First-principles data

NbAsS₂ in P3̄m1, trigonal, (0001)-oriented surface; r²SCAN; workfunction: 6.17 eV
In2GeTe in P-4m2; GGA-PBEsol; formation enthalpy: -0.09 eV/atom
LaAc₂GaN₃ in P2₁, monoclinic; r²SCAN; shear elastic modulus: 51 GPa; Young's modulus: 131 GPa
Ta₃VP₄ in P6₃/mmc, hexagonal, (112̄0)-oriented surface; r²SCAN; γ_surf: 2.48 J/m²
W₇Se₂S₂₈ in P1, triclinic; HSE06+D3; formation enthalpy: -0.47 eV/atom
Sc₃Zr₂PbB₈Bi in P3m1, trigonal; r²SCAN; net magnetization: 0.00 μB per atom
ScHfFe₄ in P6₃mc, hexagonal, (101̄0)-oriented surface; r²SCAN; workfunction: 3.70 eV
Gd2VO2Se2 in C2/m; r²SCAN; formation enthalpy: -2.65 eV/atom
RbBe₂I₅ in P31m, trigonal; r2SCAN+rVV10; shear elastic modulus: 8 GPa; Young's modulus: 19 GPa
BaSrGe₃ in Cmcm, orthorhombic; r²SCAN; K0: 38 GPa
SmPaO₄ in I4₁/amd, tetragonal; r²SCAN; theoretical density: 9.25 g/cm3; formation energy with respect to competing phases: 12 meV per atom
V₃O₇ in C2/m, monoclinic; r²SCAN (remark: the magnetic order is undecided); net magnetization: 0.10 μB per atom
Hg₂GeTe₄ in I4̄, tetragonal, (0 0 1)-oriented surface; r2SCAN+rVV10 (remark: may be polar); γ_surf: 0.56 J/m²
CuBe₂AlTe₄ in I4̄2m, tetragonal; HSE06+D3; net magnetization: 0.00 μB per atom
CaGeAs in P4/nmm, tetragonal; r2SCAN+rVV10; formation enthalpy: -0.76 eV/atom
SrSn₂Bi in Cmcm, orthorhombic, (0 2 1)-oriented surface; r2SCAN+rVV10; γ_surf: 0.47 J/m²
ordered Cd₀.₇₅Zn₀.₂₅Te in P3m1, trigonal, (112̄1)-oriented surface; r2SCAN+rVV10; γ_surf: 0.44 J/m²
La₄PaNb₁₀Al₂₀ in I4/m, tetragonal; r²SCAN; formation enthalpy: -0.39 eV/atom
Ba₅Nb₂O₉(O₂) in Cmcm, orthorhombic, (0 0 1)-oriented surface; r²SCAN; γ_surf: 0.59 J/m²
Sc₆FePd₂ in P6̄2m, hexagonal, (101̄0)-oriented surface; r²SCAN; γ_surf: 1.20 J/m²
KAu2Sn2 in I4/mmm; r2SCAN+rVV10; formation enthalpy: -0.26 eV/atom
Cs3Rb12Ga(BF4)Br9Cl6 in R3m; r2SCAN+rVV10; theoretical bandgap energy: 4.31 eV
MgZnBeTe₃ in P6₁, hexagonal, (213̄0)-oriented surface; r2SCAN+rVV10; γ_surf: 0.44 J/m²
GeBr2 in Fdd2; r2SCAN+rVV10; theoretical density: 4.21 g/cm3; cohesive energy: 2.89 eV/atom
ZnBeAlPN₄ in Pna2₁, orthorhombic; r²SCAN; theoretical density: 4.17 g/cm3; formation energy with respect to competing phases: -18 meV per atom; cohesive energy: 4.99 eV/atom
Ti2TaCN2 in Pmmn; r²SCAN; shear elastic modulus: 204 GPa; Young's modulus: 499 GPa
α-Fe2O3 in R-3c; r2SCAN+U; shear elastic modulus: 93 GPa; Young's modulus: 243 GPa; vs measured: shear modulus = 91 GPa (hematite, 298 K), Young's modulus = 200 GPa (hematite, approximate)
BaC₂ in P3₁21, trigonal; r²SCAN; theoretical density: 3.84 g/cm3; formation energy with respect to competing phases: 49 meV per atom; cohesive energy: 5.84 eV/atom; vs measured: BaC2 (I4/mmm): density = 3.9 g/cm³ (X-ray density)
Li2Zr5N6 in R-3m; r²SCAN; shear elastic modulus: 142 GPa; Young's modulus: 344 GPa
HgW₂Se₂S₂ in R3̄m, rhombohedral; r²SCAN; theoretical density: 8.70 g/cm3; formation energy with respect to competing phases: 21 meV per atom; cohesive energy: 4.54 eV/atom
CdAl₂SiP₄ in I4̄, tetragonal; DD-r2SCANH with spin-orbit coupling; energy by which the lowest direct gap exceeds the band gap with the DD-r2SCANH functional: 0.00 eV
CoIrGa2 in Fm-3m; r²SCAN; max. atomic moment: 1.23 Bohr magnetons; magnetization: 0.00 T; absolute value of the spin polarization at EF: 0.00 %; energetic preference for ferromagnetism over the lowest-lying alternative ordering: -93 meV per magnetic atom